Computed values

| crystal | symmetry | system | method | E_vac − E_CBM [eV] |
|---|---|---|---|---|
| Ga5PAs4(11-20) | R3m, #160 | 6.0 Å thick film | r2SCAN+D3(BJ)-ATM | 4.73 |
| InBr | Cmcm, #63 | isolated sheet, thickness of 3 layers | LDA | 3.54 |